Simulation summary

| Formula | Symmetry | Case | Theory | Result |
|---|---|---|---|---|
| Co4FeNi3 | R3m, rhombohedral | - | r2SCAN | formation energy 0.00 eV/atom |
| GaIn3Zn4Zr8 | Immm, orthorhombic | - | PBEsol | volume 19.2 Å³ per atom |
| TiNb2As | P1 | neutral Ti vacancy, 32-atom cell, from the pure elements | r2SCAN | E_form 2.67 eV |
| BaBiLi | P6_3/mmc, hexagonal | neutral Li monovacancy, cell size N_atoms = 24 | HSE06 | calculated max. energy gap near EF 0.985 eV; calculated energy gap between occupied and unoccupied states 0.000 eV |
| Al2CoNi3 | P4mm, tetragonal | - | PBEsol | a 2.796 Å; lattice parameter c 8.585 Å |
| (010) AgPtY surface | Cmcm, orthorhombic | thickness t = 9.5 Å | PBEsol | surface formation energy 1.58 J/m² |
| hexagonal Sb2Te | - | P-on-Sb substitution (site 2 of 3), sublattice concentration 1/24 | N12 | average DOS within approximately ±0.4 eV of the Fermi level 0.160 states/eV per atom |
| Ti4SiGeW2C8 | Cm | - | PBEsol | calculated band gap 0.00 eV |